- Mg on Hf's site in a stack of monoclinic HfO₂(010) between TiN(001) electrodes with 7.5 more O per nm², site in the monoclinic-phase HfO₂ film with 7 O bonds, 3.1 Å from the electrode's outermost plane at interface 1, 9.4×10¹³ cm⁻²: LAK (remark: one site in one model; includes a wider rearrangement of the stack; only its sign was checked against measurements) electron Schottky barrier shift (positive if the effective work function rises) 0.32 eV
- Mg on Hf's site in a stack of amorphous HfO2 and amorphous SiO2 between TiN(001) electrodes with 1.7 more O per nm², 2.5 Å from the electrode's outer plane at interface 1 (with the amorphous HfO2), at a site bonded to 1 N + 6 O, 8.6×10¹³ per cm²: LAK (remark: one site in one model; only its sign was checked against measurements) electron Schottky barrier shift (positive if the effective work function rises) 0.31 eV
- Al in place of Ta in the a-Ta₂O₅ stack between TiN(001) electrodes, with an added 5.2 O/nm², 2.8 Å from the terminating plane of the electrode at interface 1, local bonding 1 N + 6 O, density per area 8.6×10¹³ cm⁻²: hybrid DFT (HSE06) (remark: one site in one model; includes a wider rearrangement of the stack; only its sign was checked against measurements) electron Schottky barrier shift (positive if the effective work function rises) -0.01 eV
- Ti doping on the Al site in an amorphous Al₂O₃ capacitor stack with Ru(0001) electrodes on both sides, 2.3 Å from the terminating plane of the electrode at interface 1, local bonding 3 O + 2 Ru, density per area 10.5×10¹³ cm⁻²: hybrid DFT (HSE06) (remark: one site in one model; another form of the defect shifts it differently; run without spin; only its sign was checked against measurements) electron Schottky barrier shift (positive if the effective work function rises) -0.18 eV